the reaction MoCl5* → MoCl4* + Cl* on Mo(110) by RPBE//rev-vdW-DF2 (remark: the path may rise further; it probably has a faster way to split; only an estimate, as no saddle converged; further bonds break past the saddle; the top lies below the separated reactants or products) => activation energy from the adsorbed reactant -0.07 eV, TS energy vs. gas-phase reactant -4.16 eV
loss of one H from AlH2(N(CH3)3)* to form AlH(N(CH3)3)* and H* on ruthenium (0001) by RPBE//rev-vdW-DF2 => activation energy from the adsorbed reactant 0.11 eV